Simulation summary

compound	symmetry	case	method	remark	result
Co₄Th₇Ge₂Si₇	P2₁/m	-	r²SCAN	-	shear modulus 62 GPa; Young modulus 157 GPa
La₄TlKO₄Te₃	C2/m	-	r²SCAN	-	shear modulus 23 GPa; Young modulus 57 GPa
CsRbSc6Hf4N12	P2/m	(001) surface	r²SCAN	may be polar	specific surface energy 1.98 J m-2
Ga₁₄Th₆RbCs₂	P6/mmm	-	r2SCAN+rVV10	-	formation energy per atom -0.59 eV per atom
Mg₄Sr₃ON₄	R3̄m	-	HSE06	-	calculated minimum direct band gap 3.11 eV
CsAsSeS5	P21/m	-	r2SCAN+rVV10	-	calculated minimum direct band gap 1.39 eV
V₅S₈	P2/m	-	r²SCAN	-	formation energy per atom -1.15 eV per atom
Ir₃Ag₂Te₉	Cmcm	-	r²SCAN	-	K_0 69 GPa